First-principles data

Formula; Symmetry; Theory; Logarithmic derivative of the magnetic moment with respect to volume; Bulk modulus under hydrostatic loading [GPa]
YMn₂GeC; Cmcm, No. 63; r2SCAN; 1.61; 95.4
KGdAuSe₃; Cmcm, No. 63; r2SCAN+rVV10; 0.21; 26.8
Fe₆AlGe; P4/mmm, No. 123; r2SCAN; 0.78; 158
CaY₅; Cm, No. 8; r2SCAN; -0.10; 36.1
Mn5Ir; Cmmm; r2SCAN; 0.79; 106
Fe2MoAl; Fm-3m; r2SCAN; 2.36; 151
Ni₅Ge; Cmmm, No. 65; r2SCAN; 1.75; 211
CoNiSi; Pnma, No. 62; r2SCAN; 1.96; 208
MgCo₆AsP₃; P6̄m2, No. 187; r2SCAN; 4.42; 195
TiMn2P12; C2/c; r2SCAN; 2.64; 127
Y₂MgCo₂; C2/c, No. 15; r2SCAN; 1.99; 55.3
Ti₂NiPd₉; P4/mmm, No. 123; r2SCAN; 0.79; 185
LaMn10Si2; C2; r2SCAN; 1.03; 65.5
Ca2BiIrO6; R-3; r2SCAN; 0.91; 124
NbVAl₂; P4/mmm, No. 123; r2SCAN; 2.79; 143
cubic VFeSb; -; r2SCAN; 5.56; 61.9